Simulation summary

We ran LAK on r²SCAN geometries on an O atom (bonded to 1 In, 1 Ga and 2 Zn; 2.50 Å from the defect) at an O vacancy (charge +2; the missing O was bonded to 2 Ga and 1 Zn; nearest metals Ga at 1.8 Å, Ga at 2.0 Å, Zn at 2.3 Å, Zn at 3.0 Å and Zn at 3.7 Å) in low-density a-InGaZnO$_{4}$ model with ρ = 5.24 g·cm⁻³ (remark: such values missed their lab check; a learned potential made the glass; includes a lasting rearrangement of the glass) and found that its quadrupole coupling C_Q of ¹⁷O is 2.53 MHz. When the gas-phase reaction TiEt4 + NH3 → TiEt3(NH2) + C2H6 is calculated with ωB97M(2)//PBE0-D3(BJ) (remark: not checked against measurements; the barrier from the reactants' complex may be much higher), the activation enthalpy at 298 K (one step, from separated reactants) is 42.4 kJ/mol.